compound	space group	system	functional	remark	result
rutile titanium dioxide	P4_2/mnm, #136	Co substitutional on Ti (CoTi), spin-polarized, total moment 1 μB at charge state 0 and 2 μB at charge state -1, not the lowest-energy structure but a metastable one at charge state -1	DD-r2SCAN	the same atoms are lower as another defect; a lower electronic state was found; depends on the cell's size; the host also self-traps holes; such barriers missed their lab check, and real ones can be far lower	classical hole-capture energy barrier from the crossing of the configuration-coordinate curves, initial charge -1 0.00 eV; Marcus barrier for hole capture in charge state -1 0.01 eV
m-hafnium oxide	-	Sn–C complex (SnHf–CO), on O bonded to 3 Hf at 2.08 Å on average, magnetization 1 μB per cell at charge +1 and 2 μB per cell at charge 0	DD-r2SCAN	one charge is never the lowest (negative U); the spin is unsure; one vibration describes it poorly; from an extrapolated curve; such barriers missed their lab check, and real ones can be far lower	ΔE_b for electron capture, q = +1 (classical, from potential energy curves along the configuration coordinate) 0.28 eV; Marcus barrier for electron capture in charge state +1 0.00 eV
silicon (Si)	-	C at an interstitial site (C_i), total magnetic moment 1 μB for q = +1 and 0 μB for q = 0	DD-r2SCAN	such barriers missed their lab check, and real ones can be far lower	ΔE_b for electron capture, q = +1 (classical, from potential energy curves along the configuration coordinate) 1.34 eV; Marcus barrier for electron capture in charge state +1 1.25 eV; Marcus barrier for hole capture in charge state 0 0.12 eV
ordered Hf0.5Zr0.5O2	Pc, #7	H–F complex (H_i–F_O), 1Hf+2Zr-coordinated O site (mean 2.11 Å), net spin polarization 0 μB in the 0 charge state and 1 μB in the -1 charge state	HISS	one charge is never the lowest (negative U); from an extrapolated curve; such barriers missed their lab check, and real ones can be far lower	ΔE_b for electron capture, q = 0 (classical, from potential energy curves along the configuration coordinate) 0.02 eV; Marcus barrier for electron capture in charge state 0 0.02 eV
monoclinic gallium oxide	-	H–vacancy complex (H_i–V_Ga), Ga site with O coordination number 4 and average bond distance 1.84 Å, supercell moment 1 μB for charge +1, 2 μB for charge 0, metastable atomic arrangement for charge +1	r2SCAN	may be a broken-symmetry spin state; one charge is never the lowest (negative U); the spin is unsure; the host also self-traps holes; from an extrapolated curve; such barriers missed their lab check, and real ones can be far lower	classical hole-capture energy barrier from the crossing of the configuration-coordinate curves, initial charge 0 0.15 eV; Marcus barrier for hole capture in charge state 0 0.14 eV
alpha-alumina	-	Zn substitutional on Al (ZnAl), total magnetic moment 1 μB for q = 0 and 0 μB for q = -1	HSE06	the carrier changes its orbital on the way; from an extrapolated curve; such barriers missed their lab check, and real ones can be far lower	classical hole-capture energy barrier from the crossing of the configuration-coordinate curves, initial charge -1 0.02 eV
IGZO (InGaZnO4)	P2/m, #10	vacancy–Ga complex (VIn–GaZn), cation-ordered structure, In site coordinated by 6 O, average distance 2.19 Å, total magnetic moment 1 μB for q = -1 and 0 μB for q = -2	DD-r2SCAN	from an extrapolated curve; such barriers missed their lab check, and real ones can be far lower	classical hole-capture energy barrier from the crossing of the configuration-coordinate curves, initial charge -2 0.16 eV